RPBE run on TaVCN in P31m, trigonal, under uniaxial strain of -0.75% in the [11-20] direction finished: average DOS within approximately ±0.4 eV of the Fermi level = 0.619 states/eV per atom
AM05 run on Ca3FeN3 in P6_3/m, hexagonal, (0001)-plane biaxial strain: +1% finished: average DOS within approximately ±0.4 eV of the Fermi level = 0.328 states/eV per atom, maximum site-projected spin moment = 1.733 μ_B
LDA (VWN) run on manganese ditelluride in Pa-3, cubic finished: average DOS within approximately ±0.4 eV of the Fermi level = 0.920 states/eV per atom, spin polarization near E_F = -37.23 %, maximum site-projected spin moment = 3.135 μ_B; vs experiment: ordered moment = 5 μB (cubic, for Mn, 4.2 K)
LDA (VWN) run on Co3Pd in Imm2, orthorhombic, alternating spin-up and spin-down (100) planes finished: average DOS within approximately ±0.4 eV of the Fermi level = 2.079 states/eV per atom, maximum site-projected spin moment = 1.524 μ_B
DFT-r2SCAN run on Sn3C2Ge in P63mc, -2.25% biaxial strain in the (0001) plane, other dimensions held finished: average DOS within approximately ±0.4 eV of the Fermi level = 0.191 states/eV per atom, strain-induced change in total energy = 14.49 meV per atom, average in-plane normal stress (+ tensile, − compressive) = -5.334 GPa
DFT-PBE run on IrIn6Si2O8 in Fm-3m, cubic, ε_biax = -3.6% in the (001) plane, all other strains zero (remark: doubtful) finished: average DOS within approximately ±0.4 eV of the Fermi level = 0.142 states/eV per atom
DFT-PBE run on HfNbO4 in P2_1/c, monoclinic (remark: doubtful) finished: average DOS within approximately ±0.4 eV of the Fermi level = 0.535 states/eV per atom
DFT-PBE run on Zr4Cr2C3N3 in P4mm, tetragonal, alternating spin-up and spin-down (100) planes finished: average DOS within approximately ±0.4 eV of the Fermi level = 0.357 states/eV per atom, spin polarization near E_F = -6.74 %, maximum site-projected spin moment = 2.449 μ_B, E − E(FM start) = -26.74 meV per Cr atom